## RbLi2PSe4 in I-42m
r2SCAN+rVV10 results
basal-plane hole effective mass: 1.9 mₑ
hole mass parallel to the c-axis: 1.7 mₑ

## monoclinic Al2Te5 in C2/m
r2SCAN+rVV10 results
effective mass of holes in the b direction: 0.27 mₑ
effective mass of holes at 4° to the c-axis: 0.71 mₑ
effective mass of holes at 4° to the bc-plane normal: 1.4 mₑ

## MnScInBr6 in P312
r2SCAN+U+rVV10 results
basal-plane hole effective mass: 1.2 mₑ
hole mass parallel to the c-axis: 0.56 mₑ

## monoclinic Rb2Y2SnO6 in C2/m
DFT-r2SCAN results
effective mass of holes in the b direction: 2.1 mₑ
hole mass mh at 19 degrees from [10−1]: 2.8 mₑ
hole mass mh at 9 degrees from [101]: 11 mₑ